First-principles data

When Rb2AgSb (Cmcm) is calculated with DFT-PBEsol, the formation energy is -0.4 eV/atom.
We ran DFT-PBE on NiIr3 (Pm-3m) (remark: doubtful: it includes the strain energy of another functional's geometry) and found that its formation energy is 0.1 eV/atom.
When a 2D sheet of Hf3Se5S (P31m) (1 monolayer) is calculated with rev-vdW-DF2, the formation energy is -1.4 eV/atom.
We ran DFT-PBEsol on Cs3BrI2 (P4/mmm) and found that its formation energy is -1.8 eV/atom.
We ran DFT-PBEsol on Sc4AlGaN6 (C2/m) and found that its formation energy is -1.6 eV/atom.
We ran DFT-PBE on ScGaO3 (C2/m) (remark: doubtful: it includes the strain energy of another functional's geometry) and found that its formation energy is -2.6 eV/atom.
When HfZrTiSiO8 (I-4m2) is calculated with DFT-PBEsol (remark: doubtful: it includes the strain energy of another functional's geometry), the formation energy is -3.2 eV/atom.
We ran DFT-PBEsol on wurtzite ZnS (P63mc) (remark: doubtful: it includes the strain energy of another functional's geometry) and found that its formation energy is -0.7 eV/atom. Experiment gives ZnS (F-43m) a formation enthalpy of -205.98 kJ/mol, or -1.0674 eV/atom (298 K, more stable of two crystalline forms).
We ran RPBE on SrMgAlTaO6 (F-43m) (remark: doubtful: it includes the strain energy of another functional's geometry) and found that its formation energy is -2.5 eV/atom.
When Bi2Sb2SeTe5 (Pm) is calculated with vdW-DF-cx (remark: doubtful: it includes the strain energy of another functional's geometry), the formation energy is -0.2 eV/atom.
When InGaAl2Sb4 (I-42m) is calculated with DFT-PBE, the formation energy is -0.2 eV/atom.
We ran PET-OMAD-S (machine-learned potential) on Mg3CdHgSSe4 (Pm) and found that its formation energy is -0.9 eV/atom.
When CaSn (Cmcm) is calculated with DFT (LDA), the formation energy is -0.7 eV/atom. As measured, it has a formation enthalpy of -38 kcal/mol (298 K).
When rock salt silver chloride (Fm-3m) is calculated with DFT (r2SCAN) (remark: doubtful: it includes the strain energy of another functional's geometry), the formation energy is -0.6 eV/atom. Measurements on AgCl (Fm-3m) find a formation enthalpy of -127.07 kJ/mol, or -0.65849 eV/atom (cerargyrite, 298 K).
We ran DFT-PBEsol on ScAlIn2O6 (R3) and found that its formation energy is -2.5 eV/atom.
When In5P3AsSb (R3m) is calculated with PET-MAD-S 1.6 (machine-learned potential), the formation energy is -0.3 eV/atom.